Computed values

When trigonal ordered AlP0.5Sb0.5 in P3m1 (+3% axial strain along [11-20] at fixed cross-section) is calculated with revPBE0, the calculated band gap Eg is 1.42 eV.
When hexagonal Zn6CdZr2 in P6/mmm is calculated with PBEsol, the calculated band gap Eg is 0.00 eV.
We ran rev-vdW-DF2 on orthorhombic Al6IrCo2Ti3 in Cmmm and found that its average volume per atom is 14.1 Å^3/atom.
When Mo4Rh in R-3m is calculated with r²SCAN (remark: doubtful), the ħω_p,c is 6.007 eV.
When trigonal VNb3P4 in P3m1 is calculated with WC, the average volume per atom is 15.4 Å^3/atom.
When orthorhombic ordered Sn0.6Ge0.4 in Imm2 (under 2 GPa) is calculated with PBEsol, the minimum optical phonon frequency ω_min at the Γ point (imaginary modes negative) is 30.69 cm⁻¹.
When SrCuIn2Ge in I4mm (on the lattice of SrAuIn2Ge) is calculated with PBEsol, the ρ0 × λ (∥ c) is 59.94 10⁻¹⁶ Ω m².
We ran PBEsol on hexagonal Al3NiSc3Si2 in P-62m and found that its minimum optical phonon frequency ω_min at the Γ point (imaginary modes negative) is 171.1 cm⁻¹, its ρab (phonon-limited, 300 K) is 24.81 μΩ cm, its e-ph resistivity at room temperature (I ∥ c) is 45.10 μΩ cm, its total EPC strength λ is 0.310 and its electron mean free path at room temperature is 7.497 nm.
We ran HISS+SOC on tetragonal GaZnIr2 in P4/mmm (keeping the Ir2ZnAl lattice) and found that its calculated band gap Eg is 0.00 eV.
We ran rev-vdW-DF2 on monoclinic P2Se in P21/m and found that its calculated band gap Eg is 0.18 eV.
When Mo2Al2C in P63/mmc is calculated with PBEsol, the enthalpy of formation is -0.18 eV/atom.
We ran HSE06 on rhombohedral ordered In0.5Al0.5Sb in R3m (+1.6% uniaxial deformation along [11-20]) and found that its calculated smallest direct gap is 0.952 eV, its E_strained − E_unstrained is 1.841 meV per atom and its σ (uniaxial, tension positive) is 1.141 GPa.